We ran DFT-r2SCAN on the (01-12) surface of ScInF6 in R-3 (ending in half a plane of F over 2 F and ScIn) and found that its outer atoms move out from slab middle (F) is -0.04 Å.

We ran DFT-r2SCAN on a neutral P vacancy in Zn2SnSiP4 in I-4 (P-rich) and found that its unrelaxed formation energy is 3.17 eV and its change of net moment is 1 μB.

When the (201) face of Ti3Rh5 in Pbam (top layer TiRh, then Rh) is calculated with DFT-r2SCAN, the work function is 4.56 eV.

We ran DFT-r2SCAN on the (001) face of LaNiRhSbP in P4/nmm (top layer La, then Rh) and found that its work function is 2.51 eV.

We ran r2SCAN+rVV10 with HSE06 band edges on N on Se's site in Rb2Se2 in P-62m (site 2e at 0 0 0.3) and found that its transition level above valence band (+1/0) is 0.93 eV and its transition level below conduction band (+1/0) is 0.95 eV.

We ran r2SCAN with HSE06 band edges on Al on Si's site in Li4Ca2MgSi2N6 in C2/m (remark: further charges may be stable) and found that its transition level above valence band (0/-1) is 0.94 eV and its transition level below conduction band (0/-1) is 3.65 eV.

When the (001) face of K2CdPb in Cmcm (top layer Cd, then K2Pb) is calculated with DFT-r2SCAN, the work function is 3.27 eV.

We ran r2SCAN with HSE06 band edges on Ga on Be's site in BeO in P42/mnm and found that its transition level above valence band (+1/-1) is 6.59 eV, its transition level below conduction band (+1/-1) is 2.55 eV, its transition level above valence band (-1/-3) is 8.35 eV and its transition level below conduction band (-1/-3) is 0.79 eV.

We ran r2SCAN with HSE06 band edges on F on O's site in zircon-type LuVO4 in I41/amd (remark: further charges may be stable) and found that its emission width at 300 K (hole capture at charge 0) is 0.72 eV.

We ran r2SCAN+rVV10 with HSE06 band edges on Ag2ZnSnTe4 in I-4 and found that its p type limit above valence band is -0.04 eV and its n type limit below conduction band is 0.29 eV.

We ran r2SCAN with HSE06 band edges on a Zn vacancy in Zn4BeS5 in I-4m2 (4e site (0, 0, 0.2)) (remark: further charges may be stable) and found that its zero phonon line (electron capture at charge -1) is 2.52 eV, its relaxation energy (electron capture at charge -1) is 0.36 eV, its mean phonon energy (electron capture at charge -1) is 30 meV, its lower bound on the Huang Rhys factor (electron capture at charge -1) is 12.1, its classical barrier to nonradiative capture (electron capture at charge -1) is 3.21 eV and its emission peak if radiative (electron capture at charge -1) is 2.15 eV.

We ran r2SCAN+rVV10 on the (10-12) face of Ba3OS2 in P-3m1 (top layer Ba, then S) and found that its filled surface states above valence top is 0.21 eV and its tensile surface stress averaged over directions is 0.8 N/m.

When Cd vacancy hopping in CdInPSe in R3m (ion charge: 2, path: the easiest) is calculated with HSE06 on a learned potential's paths, the migration barrier is 1.08 eV.

We ran r2SCAN+rVV10 on the (10-10) face of Ba3TeS2 in P-3m1 (top layer half a plane of BaTe, then BaS) and found that its outer atoms move out from slab middle (Te) is 0.31 Å and its outer atoms move out from slab middle (Ba) is -0.34 Å.

We ran DFT-r2SCAN on the (10-14) surface of ZrNbC2 in R-3m (ending in ZrNbC2 over ZrNbC2) and found that its work function is 3.53 eV.

When the (100) face of MoCo3Al2 in P4/mmm (top layer half a plane of Co, then MoAl2) is calculated with DFT-r2SCAN, the mean surface energy is 3.10 J/m² and the mean tensile surface stress averaged over directions is 2.2 N/m.